In2 Ta1 Ti1 (P4/mmm, no. 123)
functional: r2SCAN meta-GGA
electrons per atom (filled shells, Ti 3d): 2.9
band centre from the Fermi level (filled shells, Ti 3d): -1.28 eV
electrons per atom (filled shells, Ta 5d): 4.1
band centre from the Fermi level (filled shells, Ta 5d): -2.27 eV
electrons per atom (filled shells, In 5s): 1.0
band centre from the Fermi level (filled shells, In 5s): -6.68 eV

NiFeF4 (Pnc2)
functional: r2SCAN+U
electrons per atom (filled shells, Ni 3d): 8.1
band centre from the valence band top (filled shells, Ni 3d): -3.81 eV
electrons per atom (filled shells, Fe 3d): 6.1
band centre from the valence band top (filled shells, Fe 3d): -3.30 eV
electrons per atom (filled shells, F 2p): 5.7
band centre from the valence band top (filled shells, F 2p): -5.42 eV

Cr1 Rh1 Te4 (P2/m, no. 10)
functional: r2SCAN+rVV10
electrons per atom (filled shells, Cr 3d): 4.9
band centre from the Fermi level (filled shells, Cr 3d): -1.95 eV
electrons per atom (filled shells, Rh 4d): 8.3
band centre from the Fermi level (filled shells, Rh 4d): -2.66 eV
electrons per atom (filled shells, Te 5s): 1.8
band centre from the Fermi level (filled shells, Te 5s): -11.26 eV

Ba3 Ga9 Zn2 (Immm, no. 71)
functional: r2SCAN meta-GGA
electrons per atom (filled shells, Ga 4p): 2.4
band centre from the Fermi level (filled shells, Ga 4p): -2.84 eV

Ni1 Pt8 (I4/mmm, no. 139)
functional: r2SCAN meta-GGA
electrons per atom (filled shells, Ni 3d): 8.6
band centre from the Fermi level (filled shells, Ni 3d): -2.33 eV
electrons per atom (filled shells, Pt 5d): 8.9
band centre from the Fermi level (filled shells, Pt 5d): -3.34 eV

La4 N2 P1 (Cmcm, no. 63)
functional: r2SCAN meta-GGA
electrons per atom (filled shells, N 2p): 3.9
band centre from the Fermi level (filled shells, N 2p): -2.86 eV

SrNi2(PO4)2·2H2O (C2/m, no. 12)
functional: r2SCAN+U
electrons per atom (filled shells, O 2p): 5.1
band centre from the valence band top (filled shells, O 2p): -3.49 eV

F1 Lu1 Mo2 O7 (P2/c, no. 13)
functional: r2SCAN meta-GGA
electrons per atom (filled shells, O 2p): 4.7
band centre from the valence band top (filled shells, O 2p): -2.19 eV
electrons per atom (filled shells, F 2p): 5.6
band centre from the valence band top (filled shells, F 2p): -3.18 eV

Ba1 Cu1 Se4 Te2 (I-42m, no. 121)
functional: r2SCAN+rVV10
electrons per atom (filled shells, Ba 5p): 6.0
band centre from the Fermi level (filled shells, Ba 5p): -13.16 eV
electrons per atom (filled shells, Cu 3d): 9.7
band centre from the Fermi level (filled shells, Cu 3d): -2.09 eV
electrons per atom (filled shells, Te 5s): 1.9
band centre from the Fermi level (filled shells, Te 5s): -11.32 eV

K3LuSi3O9 (Pmn21)
functional: r2SCAN meta-GGA
electrons per atom (filled shells, Si 3p): 0.9
band centre from the valence band top (filled shells, Si 3p): -3.94 eV
electrons per atom (filled shells, O 2p): 5.2
band centre from the valence band top (filled shells, O 2p): -2.19 eV

Ca2 Cu1 N2 (I4/mmm, no. 139)
functional: r2SCAN meta-GGA
electrons per atom (filled shells, Cu 3d): 9.4
band centre from the Fermi level (filled shells, Cu 3d): -3.24 eV
electrons per atom (filled shells, N 2p): 4.6
band centre from the Fermi level (filled shells, N 2p): -2.05 eV

Ag1 Au1 Bi2 Sr2 (P3m1, no. 156)
functional: r2SCAN+rVV10
electrons per atom (filled shells, Ag 4d): 9.9
band centre from the Fermi level (filled shells, Ag 4d): -5.38 eV
electrons per atom (filled shells, Au 5d): 9.8
band centre from the Fermi level (filled shells, Au 5d): -5.02 eV
electrons per atom (filled shells, Bi 6s): 1.8
band centre from the Fermi level (filled shells, Bi 6s): -11.51 eV

Ti5AlGe3 (P63/mcm)
functional: r2SCAN meta-GGA
electrons per atom (filled shells, Ti 3d): 3.0
band centre from the Fermi level (filled shells, Ti 3d): -1.56 eV
electrons per atom (filled shells, Ge 4s): 1.4
band centre from the Fermi level (filled shells, Ge 4s): -9.00 eV
electrons per atom (filled shells, Ge 4p): 3.1
band centre from the Fermi level (filled shells, Ge 4p): -3.06 eV

Ba1 Bi1 F7 (Pa-3, no. 205)
functional: r2SCAN meta-GGA
electrons per atom (filled shells, F 2p): 5.6
band centre from the valence band top (filled shells, F 2p): -1.38 eV

Al3 Co1 Sn2 Y3 (P-62m, no. 189)
functional: r2SCAN meta-GGA
electrons per atom (filled shells, Y 4d): 2.2
band centre from the Fermi level (filled shells, Y 4d): -2.40 eV
electrons per atom (filled shells, Co 3d): 7.9
band centre from the Fermi level (filled shells, Co 3d): -1.74 eV
electrons per atom (filled shells, Al 3p): 2.2
band centre from the Fermi level (filled shells, Al 3p): -3.36 eV

Ge2 O8 Sc1 Ta1 (I-4m2, no. 119)
functional: r2SCAN meta-GGA
electrons per atom (filled shells, Ta 5d): 2.3
band centre from the valence band top (filled shells, Ta 5d): -3.73 eV
electrons per atom (filled shells, O 2p): 5.0
band centre from the valence band top (filled shells, O 2p): -2.32 eV

Co3 Ir2 Ni2 (C2/m, no. 12)
functional: r2SCAN meta-GGA
electrons per atom (filled shells, Co 3d): 7.7
band centre from the Fermi level (filled shells, Co 3d): -2.94 eV
electrons per atom (filled shells, Ni 3d): 8.8
band centre from the Fermi level (filled shells, Ni 3d): -2.26 eV
electrons per atom (filled shells, Ir 5d): 8.1
band centre from the Fermi level (filled shells, Ir 5d): -3.54 eV

As2 Fr2 O8 Th1 (I41/amd, no. 141)
functional: r2SCAN meta-GGA
electrons per atom (filled shells, Th 6d): 1.3
band centre from the valence band top (filled shells, Th 6d): -2.85 eV
electrons per atom (filled shells, Th 5f): 0.6
band centre from the valence band top (filled shells, Th 5f): -1.74 eV
electrons per atom (filled shells, As 4s): 0.5
band centre from the valence band top (filled shells, As 4s): -7.64 eV

ordered Sr2In0.5Al0.5 (P-1, no. 2)
functional: r2SCAN meta-GGA
electrons per atom (filled shells, In 5s): 1.7
band centre from the Fermi level (filled shells, In 5s): -5.02 eV
electrons per atom (filled shells, In 5p): 3.6
band centre from the Fermi level (filled shells, In 5p): -0.79 eV
electrons per atom (filled shells, Al 3p): 3.2
band centre from the Fermi level (filled shells, Al 3p): -1.12 eV

Ca1 In1 Pt1 (Pnma, no. 62)
functional: r2SCAN meta-GGA
electrons per atom (filled shells, Pt 5d): 9.3
band centre from the Fermi level (filled shells, Pt 5d): -3.11 eV
electrons per atom (filled shells, In 5s): 1.4
band centre from the Fermi level (filled shells, In 5s): -5.75 eV
electrons per atom (filled shells, In 5p): 2.4
band centre from the Fermi level (filled shells, In 5p): -2.84 eV

C8H10N4O4S (P-1)
functional: r2SCAN+rVV10
electrons per atom (filled shells, C 2p): 2.5
band centre from the valence band top (filled shells, C 2p): -5.41 eV
electrons per atom (filled shells, H 1s): 0.5
band centre from the valence band top (filled shells, H 1s): -7.11 eV
electrons per atom (filled shells, O 2p): 4.6
band centre from the valence band top (filled shells, O 2p): -3.93 eV

Au1 Pd4 Se8 (F-43m, no. 216)
functional: r2SCAN meta-GGA
electrons per atom (filled shells, Au 5d): 9.5
band centre from the Fermi level (filled shells, Au 5d): -4.32 eV
electrons per atom (filled shells, Pd 4d): 8.7
band centre from the Fermi level (filled shells, Pd 4d): -4.21 eV
electrons per atom (filled shells, Se 4p): 4.3
band centre from the Fermi level (filled shells, Se 4p): -3.64 eV

Ag1 Se2 (C2/m, no. 12)
functional: r2SCAN+rVV10
electrons per atom (filled shells, Ag 4d): 9.7
band centre from the Fermi level (filled shells, Ag 4d): -4.48 eV
electrons per atom (filled shells, Se 4p): 4.3
band centre from the Fermi level (filled shells, Se 4p): -3.41 eV

C12H18Dy2N2NiO20 (P-1)
functional: r2SCAN+U+rVV10
electrons per atom (filled shells, N 2p): 3.7
band centre from the valence band top (filled shells, N 2p): -5.16 eV
electrons per atom (filled shells, H 1s): 0.5
band centre from the valence band top (filled shells, H 1s): -6.20 eV
electrons per atom (filled shells, Dy 5d): 1.2
band centre from the valence band top (filled shells, Dy 5d): -4.58 eV

ordered Cs0.5Rb0.5Se (P-62m, no. 189)
functional: r2SCAN+rVV10
electrons per atom (filled shells, Cs 5p): 6.0
band centre from the valence band top (filled shells, Cs 5p): -8.29 eV
electrons per atom (filled shells, Rb 4p): 6.0
band centre from the valence band top (filled shells, Rb 4p): -10.94 eV
electrons per atom (filled shells, Se 4p): 4.8
band centre from the valence band top (filled shells, Se 4p): -1.60 eV

F6 Ir1 La1 (Fm-3m, no. 225)
functional: r2SCAN meta-GGA
electrons per atom (filled shells, F 2p): 5.5
band centre from the valence band top (filled shells, F 2p): -5.09 eV

Cu1 Rh2 Zn3 (Cmmm, no. 65)
functional: r2SCAN meta-GGA
electrons per atom (filled shells, Rh 4d): 8.8
band centre from the Fermi level (filled shells, Rh 4d): -2.39 eV
electrons per atom (filled shells, Cu 3d): 9.8
band centre from the Fermi level (filled shells, Cu 3d): -3.24 eV
electrons per atom (filled shells, Zn 3d): 10
band centre from the Fermi level (filled shells, Zn 3d): -7.28 eV

C26H42Si2 (P-1, no. 2)
functional: r2SCAN+rVV10
electrons per atom (filled shells, Si 3p): 2.0
band centre from the valence band top (filled shells, Si 3p): -4.28 eV
electrons per atom (filled shells, C 2p): 3.3
band centre from the valence band top (filled shells, C 2p): -4.23 eV
electrons per atom (filled shells, H 1s): 0.7
band centre from the valence band top (filled shells, H 1s): -4.72 eV

YbCuW2O8 (P2/c)
functional: r2SCAN meta-GGA
electrons per atom (filled shells, W 5d): 3.1
band centre from the Fermi level (filled shells, W 5d): -6.38 eV
electrons per atom (filled shells, O 2p): 4.9
band centre from the Fermi level (filled shells, O 2p): -4.82 eV

Ge1 La2 O8 Ru1 (C2, no. 5)
functional: r2SCAN meta-GGA
electrons per atom (filled shells, Ge 4p): 0.9
band centre from the valence band top (filled shells, Ge 4p): -4.17 eV
electrons per atom (filled shells, Ru 4d): 5.4
band centre from the valence band top (filled shells, Ru 4d): -5.29 eV
electrons per atom (filled shells, O 2p): 4.8
band centre from the valence band top (filled shells, O 2p): -2.99 eV

Al1 B2 Zr2 (Cmmm, no. 65)
functional: r2SCAN meta-GGA
electrons per atom (filled shells, Zr 4d): 3.1
band centre from the Fermi level (filled shells, Zr 4d): -2.99 eV
electrons per atom (filled shells, Al 3p): 2.1
band centre from the Fermi level (filled shells, Al 3p): -3.37 eV
electrons per atom (filled shells, B 2p): 2.5
band centre from the Fermi level (filled shells, B 2p): -4.25 eV

ferroelectric CsH2PO4
functional: r2SCAN meta-GGA
electrons per atom (filled shells, O 2p): 5.1
band centre from the valence band top (filled shells, O 2p): -2.68 eV